Relaxed structures from a DFT study of these cases:
- a Si dangling bond (backed by two Si and one O) with added CH3 near the interface of HfO2/SiO2 on Si(001)
- a Si dangling bond (backed by two Si and one O) near the interface of HfO2/SiO2 on Si(001)

They can include metastable forms and reference structures, such as a clean host or a free molecule. Learned potentials proposed many of the starting structures, and made any amorphous part.

A periodic cell (CH6Hf33O130Si122), relaxed in r2SCAN:
292
Lattice="10.8885 0 0 0 10.8885 0 1.0762 -0.3654 37.9438" pbc="T T T"
O 2.865 2.721 0.119
O 8.298 8.12 0.179
Si 4.034 3.856 0.279
Si 4.097 9.318 0.341
Si 9.454 9.263 0.258
Si 1.603 1.723 0.397
Si 1.943 6.992 0.388
Si 7.199 6.961 0.486
Si 7.527 1.814 0.562
Si 9.2 3.58 0.602
Si 0.212 8.126 1.548
Si 2.854 0.025 1.553
Si 5.676 2.778 1.64
Si 8.475 0.014 1.703
Si 3.012 5.436 1.725
Si 5.615 8.168 1.727
Si 0.112 2.744 1.844
Si 8.31 5.379 1.789
Si 4.269 1.36 2.948
Si 9.768 6.785 3.006
Si 1.542 9.52 2.963
Si 7.02 9.556 3.026
Si 1.556 4.133 3.076
Si 6.927 4.096 3.149
Si 4.333 6.784 3.121
Si 9.783 1.281 3.182
Si 5.624 0.015 4.367
Si 2.93 2.713 4.367
Si 8.349 2.695 4.43
Si 0.209 5.476 4.436
Si 2.908 8.179 4.371
Si 8.388 8.159 4.365
Si 5.64 5.452 4.527
Si 0.264 10.819 4.47
Si 6.978 1.349 5.769
Si 1.604 1.354 5.779
Si 4.249 4.062 5.793
Si 9.729 4.079 5.771
Si 1.566 6.835 5.773
Si 7.048 6.825 5.8
Si 4.28 9.531 5.751
Si 9.736 9.487 5.78
Si 8.362 -0.014 7.102
Si 0.212 2.715 7.124
Si 5.636 2.715 7.131
Si 2.908 5.459 7.125
Si 5.655 8.181 7.132
Si 2.948 0.004 7.153
Si 8.388 5.439 7.157
Si 11.09 8.148 7.155
Si 9.713 1.35 8.47
Si 4.312 1.367 8.518
Si 1.559 4.104 8.485
Si 6.995 4.071 8.493
Si 4.29 6.797 8.487
Si 9.741 6.797 8.532
Si 1.566 9.516 8.494
Si 7.026 9.537 8.496
Si 11.054 -0.032 9.826
Si 8.345 2.697 9.848
Si 2.953 2.774 9.833
Si 5.693 0.015 9.864
Si 5.645 5.436 9.858
Si 11.095 5.433 9.881
Si 2.946 8.168 9.854
Si 8.365 8.167 9.875
Si 1.56 1.37 11.072
Si 9.681 4.074 11.194
Si 1.581 6.811 11.218
Si 6.986 6.806 11.222
Si 4.351 9.526 11.195
Si 7.024 1.349 11.286
Si 4.314 4.095 11.272
Si 9.703 9.527 11.267
Si 2.965 0.077 12.404
Si 11.059 2.647 12.433
Si 2.962 5.506 12.606
Si 8.337 5.452 12.578
Si 5.677 8.174 12.632
Si 11.108 8.165 12.581
Si 8.328 -0.047 12.698
Si 5.676 2.72 12.659
Si 1.526 4.032 13.713
Si 1.666 9.6 13.752
Si 4.277 1.304 13.935
Si 9.784 1.317 13.931
Si 9.731 6.807 13.937
Si 7.01 4.112 14.035
Si 4.25 6.912 14.05
Si 6.999 9.474 14.158
Si 2.622 2.511 15.07
Si 10.937 5.175 15.077
Si 0.556 0.179 15.171
Si 8.727 2.96 15.194
Si 3.276 8.767 15.229
Si 5.092 10.393 15.246
Si 5.846 5.761 15.315
Si 8.239 7.84 15.465
O 1.567 1.385 15.619
O 9.844 4.076 15.686
O 7.058 6.757 15.773
H 0.842 5.802 16.158
O 3.053 3.333 16.406
O 8.178 2.183 16.524
H 5.367 -0.062 16.647
O 11.196 10.244 16.573
O 5.1 5.414 16.723
O 2.488 8.649 16.698
O 8.909 8.1 16.952
Si 1.282 9.36 17.546
O 6.475 3.563 17.885
Si 7.855 2.725 18.014
Si 2.587 3.385 17.956
O 10.024 5.916 17.986
O 1.064 3.98 18.08
Si 5.308 4.655 18.125
Si 9.783 7.507 18.195
O 11.222 8.244 18.234
O 9.22 3.476 18.509
O 2.678 1.899 18.563
O 3.823 4.212 18.64
Si 10.498 4.501 18.646
O 1.96 10.262 18.706
O 7.434 1.519 18.979
O 5.941 5.582 19.295
Si 2.067 0.769 19.526
O 9.001 7.747 19.627
O 0.567 1.295 19.892
O 6.664 10.086 19.988
O 10.724 4.76 20.217
Si 7.53 0.56 20.261
O 9.128 0.275 20.436
Si 6.385 5.202 20.808
O 2.932 0.599 20.876
Si 10.388 1.051 21.055
O 7.83 4.547 21.081
Si 9.198 8.006 21.221
Hf 5.997 8.816 21.319
O 5.284 4.17 21.441
O 6.381 6.677 21.509
O 10.368 8.969 21.579
O 7.08 1.223 21.655
O 3.253 5.774 21.664
Hf 9.718 4.482 21.826
O 10.03 2.435 21.899
O 4.143 8.249 21.878
O 9.324 6.597 22.079
O 7.859 8.586 22.053
O 2.85 3.16 22.17
Si 3.888 4.382 22.195
O 1.546 7.711 22.152
O 11.039 0.297 22.337
Si 3.012 7.202 22.369
O 5.389 10.296 22.58
Hf 3.148 1.052 22.788
O 11.291 4.831 23.145
Hf 0.69 9.251 23.122
Hf 7.583 6.655 23.33
O 2.582 9.973 23.289
Hf 6.578 0.866 23.541
O 4.903 1.977 23.585
O 1.589 1.829 23.734
O 6.469 5.028 23.819
O 3.839 4.619 23.852
O 8.859 4.883 23.95
Hf 10.433 1.557 23.957
O 8.408 2.001 24.008
O 3.345 7.226 24.045
O 5.879 7.636 24.034
Hf 4.435 9.213 24.127
Hf 1.844 3.845 24.173
Hf 10.429 6.051 24.731
O 11.46 7.847 24.659
O 10.633 10.62 24.734
O 8.728 7.472 24.785
O 6.218 10.164 24.896
Hf 7.502 3.626 25.011
Hf 5.039 5.944 24.982
O 3.715 0.354 25.057
O 10.998 3.09 25.258
O 6.58 1.69 25.549
O 1.378 5.498 25.465
Hf 4.541 2.218 25.721
O 2.715 3.028 25.899
O 5.587 4.031 25.93
Hf 2.154 7.335 26.007
O 3.714 8.79 26.03
O 6.697 6.294 26.322
O 3.758 6.043 26.505
O 8.601 9.789 26.521
O 9.788 6.015 26.606
Hf 6.816 -0.226 26.761
O 1.454 0.793 26.848
Hf 8.297 7.606 26.781
Hf 10.52 10.438 26.788
O 7.995 3.778 26.904
O 1.28 9.139 26.867
Hf 3.019 10.492 26.903
O 9.923 1.471 27.033
Hf 0.939 2.733 27.156
O 4.69 0.909 27.352
O 6.495 8.835 27.561
Hf 6.508 4.936 27.89
O 9.973 7.967 28.015
O 1.941 6.921 28.067
O 7.265 1.152 28.193
O 10.39 3.933 28.198
O 2.241 3.812 28.316
Hf 8.876 2.516 28.374
O 4.904 3.687 28.454
Hf 3.378 5.493 28.489
O 8.023 6.193 28.545
Hf 9.956 5.876 28.746
O 5.223 6.409 28.846
O 2.774 9.735 28.865
O 10.62 10.353 28.873
Hf 0.835 8.532 28.975
Hf 5.596 1.899 29.204
O 0.929 1.887 29.343
O 7.298 3.491 29.4
Hf 5.764 8.348 29.393
O 5.407 10.503 29.661
O 3.728 1.525 29.897
O 11.067 6.961 30.111
Hf 2.36 2.991 30.195
O 9.282 1.905 30.268
O 2.907 5.137 30.376
O 7.378 8.226 30.374
Hf 3.602 10.379 30.521
Hf 10.901 0.513 30.58
O 9.537 4.692 30.729
O 4.404 8.49 30.897
O 0.928 9.384 30.883
O 5.85 2.527 31.236
Hf 7.929 3.27 31.388
O 1.947 0.877 31.602
O 1.055 3.713 31.642
Si 10.578 4.531 31.945
Si 7.71 8.427 31.942
O 3.501 3.402 32.066
O 7.074 4.953 32.07
Hf 11.164 7.894 32.138
O 9.172 7.866 32.201
O 9.882 0.113 32.269
O 2.393 7.238 32.264
O 7.462 9.974 32.319
Si 4.83 2.623 32.511
Hf 2.513 5.208 32.452
O 7.809 1.731 32.618
O 11.237 5.839 32.612
O 3.211 9.859 32.707
O 6.501 7.613 32.762
Si 8.411 0.272 32.916
O 4.26 1.14 32.886
O 4.723 5.966 32.94
Si 2.746 0.498 32.991
Hf 4.052 7.973 32.969
O 9.762 3.62 33.05
Si 6.373 5.959 33.089
O 5.437 3.344 33.843
O 11.19 8.742 33.93
O 1.92 0.802 34.309
O 2.43 5.207 34.413
O 8.273 0.107 34.542
O 7.182 5.853 34.504
Si 9.989 3.475 34.711
O 3.414 7.614 34.829
O 11.508 2.91 35.057
O 8.782 2.563 35.236
O 9.244 7.493 35.239
O 3.485 2.558 35.322
O 9.652 4.951 35.262
Si 1.952 1.98 35.434
Si 5.11 2.83 35.372
Si 2.428 6.452 35.444
Si 10.747 8.155 35.359
Si 7.821 1.291 35.545
O 6.207 1.611 35.518
Si 8.484 6.078 35.465
O 11.812 6.993 35.719
H 6.041 8.402 36.121
H 5.36 10.042 36.053
O 5.427 3.832 36.62
O 10.801 9.229 36.608
C 5.964 9.357 36.649
H 6.964 9.769 36.759
O 1.855 1.285 36.895
O 2.826 5.857 36.907
O 8.189 0.832 37.04
O 7.863 5.989 36.964
H 10.748 3.635 37.21
O 4.017 7.848 37.938

A periodic cell (CH6Hf33O130Si122), relaxed in r2SCAN:
292
Lattice="10.8885 0 0 0 10.8885 0 1.0762 -0.3654 37.9438" pbc="T T T"
O 2.869 2.725 0.113
O 8.302 8.124 0.174
Si 4.037 3.86 0.273
Si 4.102 9.322 0.338
Si 9.458 9.267 0.252
Si 1.607 1.728 0.391
Si 1.947 6.997 0.382
Si 7.203 6.965 0.481
Si 7.531 1.819 0.557
Si 9.204 3.585 0.597
Si 2.858 0.029 1.548
Si 0.217 8.131 1.542
Si 5.68 2.782 1.634
Si 8.478 0.018 1.697
Si 3.016 5.44 1.719
Si 5.619 8.172 1.724
Si 0.116 2.749 1.839
Si 8.314 5.383 1.784
Si 4.273 1.365 2.942
Si 9.773 6.79 3.001
Si 1.545 9.525 2.958
Si 7.024 9.56 3.021
Si 1.56 4.138 3.07
Si 6.931 4.1 3.144
Si 4.337 6.788 3.116
Si 9.786 1.285 3.176
Si 5.627 0.019 4.361
Si 2.934 2.718 4.361
Si 8.353 2.699 4.424
Si 0.213 5.481 4.431
Si 2.912 8.183 4.366
Si 8.393 8.164 4.36
Si 5.644 5.456 4.522
Si 0.268 10.824 4.465
Si 4.284 9.536 5.746
Si 1.608 1.359 5.774
Si 6.982 1.354 5.763
Si 4.253 4.067 5.788
Si 9.733 4.083 5.765
Si 1.57 6.84 5.768
Si 7.052 6.83 5.795
Si 9.739 9.492 5.775
Si 2.952 0.008 7.148
Si 8.366 -0.009 7.097
Si 0.216 2.719 7.119
Si 5.639 2.72 7.126
Si 2.912 5.463 7.119
Si 0.205 8.152 7.149
Si 5.659 8.186 7.127
Si 8.392 5.444 7.152
Si 4.316 1.372 8.513
Si 9.717 1.354 8.465
Si 1.563 4.109 8.48
Si 6.999 4.075 8.488
Si 4.293 6.802 8.482
Si 9.744 6.802 8.526
Si 1.57 9.521 8.489
Si 7.03 9.541 8.491
Si 11.057 -0.027 9.821
Si 8.349 2.702 9.843
Si 2.957 2.779 9.827
Si 2.95 8.173 9.848
Si 5.696 0.019 9.859
Si 5.649 5.44 9.853
Si 11.099 5.437 9.876
Si 8.368 8.172 9.869
Si 1.563 1.375 11.067
Si 9.684 4.079 11.189
Si 1.585 6.815 11.212
Si 6.99 6.811 11.217
Si 4.354 9.531 11.19
Si 7.028 1.354 11.28
Si 4.318 4.1 11.266
Si 9.707 9.532 11.261
Si 2.968 0.082 12.399
Si 11.063 2.652 12.428
Si 2.966 5.511 12.601
Si 8.341 5.457 12.572
Si 5.681 8.179 12.626
Si 11.111 8.17 12.576
Si 8.331 -0.042 12.692
Si 5.679 2.725 12.654
Si 1.53 4.037 13.707
Si 1.67 9.605 13.747
Si 4.281 1.309 13.93
Si 9.787 1.322 13.926
Si 9.734 6.812 13.931
Si 7.014 4.118 14.028
Si 4.254 6.917 14.045
Si 7.002 9.479 14.153
Si 2.625 2.516 15.065
Si 10.941 5.18 15.072
Si 0.56 0.184 15.166
Si 8.731 2.966 15.188
Si 3.279 8.771 15.224
Si 5.096 10.398 15.241
Si 5.85 5.765 15.31
Si 8.242 7.845 15.459
O 1.57 1.39 15.614
O 9.847 4.081 15.68
O 7.062 6.762 15.768
H 0.845 5.808 16.152
O 3.056 3.338 16.401
O 8.18 2.189 16.518
H 5.371 -0.057 16.642
O 11.199 10.248 16.567
O 5.104 5.417 16.717
O 2.491 8.653 16.692
O 8.912 8.106 16.947
Si 1.285 9.365 17.54
O 6.475 3.564 17.883
Si 7.857 2.729 18.009
Si 2.59 3.39 17.951
O 10.028 5.921 17.981
O 1.066 3.985 18.074
Si 5.31 4.66 18.12
Si 9.786 7.512 18.19
O 11.226 8.25 18.229
O 9.222 3.482 18.504
O 2.681 1.905 18.558
O 3.824 4.219 18.635
Si 10.5 4.506 18.641
O 1.964 10.268 18.699
O 7.44 1.521 18.972
O 5.945 5.586 19.289
Si 2.07 0.774 19.521
O 9.004 7.752 19.622
O 0.57 1.299 19.885
O 6.668 10.09 19.982
O 10.726 4.765 20.211
Si 7.534 0.564 20.255
O 9.131 0.278 20.431
Si 6.388 5.207 20.802
O 2.935 0.603 20.871
Si 10.392 1.055 21.049
O 7.833 4.552 21.076
Si 9.201 8.01 21.215
Hf 6 8.82 21.313
O 5.287 4.174 21.435
O 6.385 6.681 21.503
O 7.083 1.228 21.649
O 10.372 8.974 21.573
O 3.257 5.779 21.658
Hf 9.722 4.487 21.821
O 10.033 2.439 21.893
O 4.146 8.254 21.872
O 7.863 8.59 22.047
O 9.328 6.602 22.073
O 1.55 7.715 22.147
O 2.853 3.164 22.165
Si 3.892 4.387 22.189
O 11.043 0.301 22.331
Si 3.015 7.206 22.363
O 5.393 10.3 22.575
Hf 3.152 1.056 22.783
O 11.295 4.835 23.139
Hf 0.694 9.255 23.116
Hf 7.587 6.659 23.325
O 2.585 9.977 23.283
Hf 6.581 0.87 23.535
O 4.906 1.981 23.579
O 1.592 1.834 23.728
O 3.842 4.623 23.846
O 6.473 5.032 23.813
O 8.863 4.888 23.944
Hf 10.437 1.562 23.951
O 8.411 2.005 24.002
O 3.349 7.231 24.039
O 5.882 7.641 24.028
Hf 4.439 9.217 24.122
Hf 1.847 3.849 24.167
Hf 10.432 6.055 24.726
O 11.463 7.852 24.654
O 10.636 10.624 24.728
O 8.732 7.476 24.779
O 6.221 10.169 24.891
Hf 7.506 3.631 25.005
Hf 5.043 5.948 24.976
O 3.719 0.359 25.051
O 11.002 3.095 25.252
O 6.584 1.695 25.543
O 1.382 5.503 25.459
Hf 4.545 2.223 25.715
O 2.719 3.033 25.893
O 5.59 4.036 25.924
Hf 2.158 7.34 26.002
O 3.718 8.794 26.024
O 6.701 6.298 26.316
O 3.762 6.047 26.499
O 8.604 9.794 26.516
O 9.792 6.019 26.6
Hf 6.82 -0.222 26.755
O 1.458 0.798 26.842
Hf 8.3 7.611 26.775
Hf 10.524 10.442 26.782
O 7.999 3.783 26.897
O 1.284 9.143 26.861
Hf 3.023 10.496 26.897
O 9.927 1.475 27.027
Hf 0.942 2.738 27.15
O 4.693 0.913 27.346
O 6.498 8.84 27.555
Hf 6.512 4.941 27.883
O 9.977 7.971 28.009
O 1.944 6.926 28.061
O 7.269 1.157 28.187
O 10.393 3.938 28.192
O 2.244 3.817 28.31
Hf 8.879 2.521 28.368
O 4.907 3.692 28.448
Hf 3.382 5.497 28.483
O 8.026 6.198 28.539
Hf 9.959 5.881 28.741
O 5.227 6.413 28.84
O 2.778 9.74 28.859
O 10.624 10.358 28.867
Hf 0.838 8.537 28.969
Hf 5.6 1.903 29.198
O 0.933 1.891 29.337
O 7.302 3.496 29.394
Hf 5.767 8.352 29.387
O 5.41 10.507 29.655
O 3.732 1.529 29.891
O 11.07 6.965 30.105
Hf 2.363 2.996 30.189
O 9.285 1.91 30.262
O 2.911 5.141 30.371
O 7.382 8.231 30.368
Hf 3.606 10.383 30.515
Hf 10.905 0.517 30.574
O 9.54 4.697 30.723
O 4.407 8.495 30.891
O 0.931 9.388 30.877
O 5.853 2.532 31.23
Hf 7.932 3.275 31.382
O 1.95 0.881 31.596
O 1.058 3.718 31.635
Si 10.581 4.536 31.938
Si 7.714 8.431 31.937
O 3.504 3.407 32.06
O 7.077 4.958 32.065
Hf 11.167 7.898 32.132
O 9.176 7.87 32.195
O 9.886 0.118 32.263
O 2.397 7.242 32.258
O 7.466 9.979 32.313
Hf 2.517 5.212 32.447
Si 4.833 2.627 32.505
O 7.813 1.736 32.612
O 11.24 5.844 32.606
O 3.214 9.864 32.701
O 6.505 7.617 32.757
Si 8.415 0.277 32.91
O 4.264 1.144 32.88
O 4.727 5.97 32.934
Si 2.75 0.503 32.985
O 9.766 3.625 33.044
Hf 4.054 7.977 32.964
Si 6.377 5.963 33.083
O 5.441 3.349 33.837
O 11.193 8.747 33.925
O 1.924 0.806 34.303
O 2.433 5.212 34.407
O 8.277 0.113 34.536
O 7.185 5.857 34.499
Si 9.993 3.48 34.704
O 3.417 7.619 34.823
O 11.511 2.914 35.051
O 8.784 2.57 35.228
O 9.247 7.498 35.234
O 3.489 2.563 35.316
O 9.656 4.956 35.256
Si 1.956 1.985 35.429
Si 5.113 2.835 35.367
Si 2.431 6.457 35.438
Si 10.75 8.16 35.353
Si 7.825 1.297 35.539
O 6.21 1.616 35.514
Si 8.488 6.083 35.46
O 11.815 6.997 35.714
H 5.375 10.046 36.05
H 6.069 8.411 36.124
O 5.43 3.837 36.614
O 10.804 9.234 36.602
C 5.978 9.365 36.652
H 6.974 9.784 36.772
O 1.859 1.29 36.889
O 2.829 5.862 36.901
O 8.195 0.839 37.033
O 7.867 5.993 36.959
H 10.751 3.64 37.205
O 4.022 7.853 37.931

A periodic cell (CH6Hf33O130Si122), relaxed in r2SCAN:
292
Lattice="10.8885 0 0 0 10.8885 0 1.0762 -0.3654 37.9438" pbc="T T T"
O 2.863 2.724 0.12
O 8.296 8.122 0.181
Si 4.031 3.859 0.28
Si 4.096 9.321 0.343
Si 9.452 9.265 0.259
Si 1.601 1.726 0.398
Si 1.941 6.995 0.39
Si 7.197 6.964 0.487
Si 7.524 1.817 0.564
Si 9.198 3.583 0.604
Si 0.211 8.129 1.549
Si 2.852 0.028 1.554
Si 5.673 2.78 1.641
Si 8.472 0.017 1.704
Si 3.01 5.439 1.726
Si 5.613 8.171 1.729
Si 0.11 2.747 1.846
Si 8.308 5.382 1.79
Si 4.266 1.363 2.949
Si 9.766 6.787 3.008
Si 1.54 9.523 2.964
Si 7.018 9.559 3.028
Si 1.554 4.136 3.077
Si 4.331 6.787 3.123
Si 9.78 1.283 3.184
Si 6.925 4.098 3.15
Si 5.621 0.018 4.368
Si 2.928 2.716 4.368
Si 8.347 2.698 4.431
Si 0.207 5.479 4.438
Si 2.905 8.182 4.372
Si 8.386 8.162 4.367
Si 5.638 5.455 4.528
Si 0.262 10.822 4.472
Si 1.601 1.357 5.781
Si 6.976 1.352 5.77
Si 4.247 4.065 5.795
Si 9.727 4.082 5.772
Si 1.563 6.838 5.774
Si 7.046 6.828 5.801
Si 4.278 9.534 5.753
Si 9.733 9.49 5.782
Si 8.36 -0.011 7.103
Si 0.21 2.717 7.126
Si 5.633 2.718 7.133
Si 2.906 5.462 7.126
Si 5.653 8.184 7.133
Si 2.946 0.007 7.155
Si 8.385 5.442 7.159
Si 11.087 8.15 7.156
Si 4.309 1.37 8.52
Si 9.711 1.353 8.472
Si 1.557 4.107 8.487
Si 6.993 4.074 8.495
Si 4.287 6.8 8.489
Si 9.738 6.8 8.533
Si 1.563 9.519 8.496
Si 7.024 9.54 8.498
Si 11.051 -0.029 9.828
Si 8.343 2.7 9.85
Si 2.95 2.777 9.834
Si 5.69 0.017 9.866
Si 5.643 5.439 9.86
Si 11.093 5.435 9.882
Si 2.944 8.171 9.855
Si 8.362 8.17 9.876
Si 1.557 1.373 11.073
Si 9.678 4.077 11.196
Si 1.579 6.814 11.219
Si 6.984 6.809 11.224
Si 4.348 9.529 11.197
Si 7.022 1.352 11.287
Si 4.312 4.098 11.273
Si 9.701 9.53 11.268
Si 2.962 0.08 12.405
Si 11.056 2.65 12.434
Si 2.96 5.509 12.608
Si 8.334 5.455 12.579
Si 5.675 8.177 12.633
Si 11.105 8.168 12.583
Si 8.325 -0.044 12.699
Si 5.673 2.723 12.661
Si 1.524 4.035 13.714
Si 1.663 9.603 13.754
Si 4.274 1.307 13.937
Si 9.781 1.32 13.932
Si 9.728 6.81 13.938
Si 7.007 4.115 14.036
Si 4.247 6.915 14.052
Si 6.996 9.477 14.16
Si 2.619 2.514 15.072
Si 10.934 5.178 15.079
Si 0.554 0.182 15.173
Si 8.725 2.964 15.195
Si 3.273 8.77 15.23
Si 5.089 10.396 15.248
Si 5.844 5.764 15.317
Si 8.236 7.843 15.466
O 1.564 1.388 15.621
O 9.841 4.079 15.687
O 7.056 6.76 15.774
H 0.839 5.805 16.16
O 3.05 3.337 16.408
O 8.175 2.186 16.525
H 5.364 -0.059 16.649
O 11.193 10.247 16.575
O 5.097 5.416 16.725
O 2.485 8.652 16.699
O 8.906 8.103 16.954
Si 1.279 9.363 17.547
O 6.471 3.565 17.887
Si 7.852 2.727 18.016
Si 2.585 3.388 17.957
O 10.022 5.919 17.988
O 1.061 3.983 18.081
Si 5.305 4.658 18.127
Si 9.78 7.51 18.197
O 11.22 8.247 18.236
O 9.217 3.479 18.511
O 2.675 1.902 18.564
O 3.82 4.215 18.642
Si 10.495 4.504 18.648
O 1.958 10.265 18.707
O 7.431 1.521 18.98
O 5.939 5.585 19.296
Si 2.064 0.772 19.528
O 8.998 7.75 19.629
O 0.564 1.298 19.893
O 6.661 10.088 19.989
O 10.721 4.763 20.218
Si 7.527 0.562 20.262
O 9.125 0.277 20.437
Si 6.382 5.205 20.81
O 2.93 0.602 20.877
Si 10.386 1.053 21.056
O 7.827 4.55 21.083
Si 9.195 8.009 21.222
Hf 5.994 8.819 21.32
O 5.281 4.173 21.443
O 6.378 6.68 21.51
O 10.366 8.972 21.58
O 7.078 1.226 21.656
O 3.251 5.777 21.665
Hf 9.716 4.485 21.828
O 10.027 2.438 21.899
O 4.14 8.252 21.88
O 9.322 6.6 22.08
O 7.856 8.589 22.055
O 2.847 3.163 22.172
Si 3.886 4.385 22.196
O 1.544 7.713 22.154
O 11.036 0.3 22.338
Si 3.009 7.205 22.371
O 5.386 10.299 22.582
Hf 3.146 1.054 22.79
O 11.288 4.833 23.146
Hf 0.687 9.253 23.123
Hf 7.58 6.658 23.332
O 2.579 9.976 23.29
Hf 6.575 0.869 23.543
O 4.9 1.98 23.587
O 1.586 1.832 23.735
O 6.466 5.031 23.82
O 3.836 4.622 23.853
Hf 10.431 1.56 23.958
O 8.405 2.004 24.009
O 8.856 4.886 23.951
O 3.343 7.229 24.046
O 5.876 7.639 24.035
Hf 4.432 9.215 24.129
Hf 1.841 3.848 24.174
Hf 10.426 6.054 24.733
O 11.457 7.85 24.661
O 10.631 10.623 24.735
O 8.726 7.474 24.787
O 6.215 10.167 24.898
Hf 7.499 3.629 25.012
Hf 5.037 5.947 24.983
O 3.712 0.357 25.058
O 10.996 3.093 25.259
O 6.578 1.693 25.55
O 1.376 5.501 25.466
Hf 4.539 2.221 25.722
O 2.713 3.031 25.9
O 5.584 4.034 25.932
Hf 2.151 7.338 26.009
O 3.712 8.793 26.031
O 6.695 6.296 26.323
O 3.756 6.046 26.507
O 8.598 9.792 26.523
O 9.786 6.018 26.608
Hf 6.814 -0.224 26.762
O 1.452 0.796 26.85
Hf 8.294 7.609 26.783
Hf 10.518 10.441 26.789
O 7.993 3.781 26.904
O 1.278 9.142 26.868
Hf 3.017 10.495 26.905
O 9.921 1.473 27.035
Hf 0.936 2.736 27.157
O 4.687 0.911 27.354
O 6.493 8.838 27.562
Hf 6.506 4.939 27.891
O 9.971 7.969 28.017
O 1.938 6.924 28.069
O 7.263 1.155 28.194
O 10.387 3.936 28.2
O 2.238 3.815 28.317
Hf 8.873 2.519 28.375
O 4.901 3.69 28.456
Hf 3.376 5.496 28.49
O 8.02 6.196 28.547
Hf 9.953 5.879 28.748
O 5.221 6.412 28.847
O 2.771 9.738 28.866
O 10.618 10.356 28.874
Hf 0.832 8.535 28.976
Hf 5.594 1.901 29.205
O 0.927 1.89 29.345
O 7.296 3.494 29.402
Hf 5.762 8.351 29.394
O 5.405 10.505 29.662
O 3.726 1.527 29.898
O 11.064 6.963 30.112
Hf 2.358 2.994 30.197
O 9.279 1.908 30.27
O 2.904 5.14 30.378
O 7.377 8.229 30.375
Hf 3.6 10.381 30.523
Hf 10.899 0.516 30.581
O 9.534 4.695 30.73
O 4.402 8.493 30.898
O 0.924 9.386 30.885
O 5.848 2.53 31.237
Hf 7.926 3.273 31.389
O 1.944 0.879 31.603
O 1.053 3.715 31.643
Si 10.576 4.533 31.946
Si 7.708 8.43 31.944
O 3.498 3.405 32.067
O 7.071 4.956 32.071
Hf 11.162 7.896 32.14
O 9.17 7.868 32.203
O 9.879 0.117 32.271
O 2.391 7.24 32.265
O 7.46 9.977 32.32
Si 4.828 2.626 32.512
Hf 2.511 5.21 32.454
O 7.807 1.734 32.62
O 11.235 5.842 32.614
O 3.208 9.862 32.708
O 6.499 7.616 32.764
Si 8.408 0.276 32.918
O 4.258 1.142 32.887
O 4.721 5.968 32.941
Si 2.744 0.501 32.992
Hf 4.049 7.976 32.971
O 9.76 3.623 33.052
Si 6.371 5.961 33.09
O 5.435 3.347 33.844
O 11.187 8.745 33.932
O 1.918 0.804 34.31
O 2.428 5.21 34.414
O 8.27 0.11 34.543
O 7.18 5.856 34.505
Si 9.987 3.477 34.712
O 3.412 7.617 34.831
O 11.506 2.912 35.059
O 8.779 2.566 35.237
O 9.242 7.495 35.24
O 3.483 2.561 35.323
O 9.65 4.953 35.264
Si 1.95 1.983 35.436
Si 5.107 2.833 35.373
Si 2.426 6.455 35.445
Si 10.745 8.158 35.361
Si 7.818 1.294 35.546
O 6.204 1.615 35.52
Si 8.482 6.081 35.467
O 11.81 6.995 35.72
H 6.044 8.406 36.123
H 5.366 10.046 36.054
O 5.424 3.836 36.621
O 10.798 9.232 36.609
C 5.966 9.36 36.652
H 6.967 9.77 36.766
O 1.853 1.288 36.896
O 2.824 5.86 36.908
O 8.187 0.835 37.041
O 7.861 5.992 36.965
H 10.746 3.635 37.212
O 4.017 7.85 37.939
